Calculated properties

Within HSE03+SOC, SnSTe (P2_1/m, monoclinic) (remark: doubtful: it includes the strain energy of another functional's geometry) is found to have an energy difference ΔE with respect to the P2/m phase of 11.27 meV per atom.
Within hybrid DFT (HSE06), Ta5Sb (P-62m) (remark: doubtful: it includes the strain energy of another functional's geometry) is found to have an energy difference ΔE with respect to the P2/m phase of 271.8 meV per atom.